{"compound": "CoSi2 (fluorite, C1), Σ11 (113)[1-10] symmetric tilt GB, Ta on Si site", "system": "on a Si site at a distance of 1.4 Å from the grain boundary plane, 1 solute atom per 0.94 nm² of boundary", "method": "r2SCAN meta-GGA", "remark": "not checked against measurements", "solute segregation energy, referenced to a substitutional site in bulk CoSi2 (negative values favour segregation) [eV]": -0.38}